DFT results

O adatom overlayer on Ir(100) (1.19 nm² surface supercell) was studied in optB88-vdW//rev-vdW-DF2, where its average formation energy per adsorbate with respect to O2 gas, 0.8 adsorbates/nm² equals -2.14 eV, its average formation energy per adsorbate with respect to O2 gas, 2.5 adsorbates/nm² equals -2.17 eV, its average formation energy per adsorbate with respect to O2 gas, 5.0 adsorbates/nm² equals -2.18 eV, its average formation energy per adsorbate with respect to O2 gas, 7.6 adsorbates/nm² equals -2.08 eV, its average formation energy per adsorbate with respect to O2 gas, 10.1 adsorbates/nm² equals -1.89 eV and its average formation energy per adsorbate with respect to O2 gas, 13.4 adsorbates/nm² equals -1.75 eV.

an adlayer of Cp on Al-terminated D023-ZrAl3(110) (1.47 nm² surface supercell) was studied in optB88-vdW//rev-vdW-DF2 (remark: not checked against measurements), where its E_f per adsorbate at 0.7 nm⁻² (average, referenced to CH4(g) and H2(g)) equals 4.82 eV, its E_f per adsorbate at 1.4 nm⁻² (average, referenced to CH4(g) and H2(g)) equals 4.82 eV, its E_f per adsorbate at 2.0 nm⁻² (average, referenced to CH4(g) and H2(g)) equals 4.83 eV, its E_f per adsorbate at 2.7 nm⁻² (average, referenced to CH4(g) and H2(g)) equals 4.91 eV, its E_f per adsorbate at 3.4 nm⁻² (average, referenced to CH4(g) and H2(g)) equals 5.09 eV and its E_f per adsorbate at 4.1 nm⁻² (average, referenced to CH4(g) and H2(g)) equals 5.20 eV.

an adlayer of CH on Al-terminated NiAl(100) (1.0 nm² cell) was studied in optB88-vdW//rev-vdW-DF2 (remark: not checked against measurements; lies above a mixture of thinner and denser layers in rev-vdW-DF2), where its E_f per adsorbate at 6.0 nm⁻² (average, referenced to CH4(g) and H2(g)) equals 1.06 eV.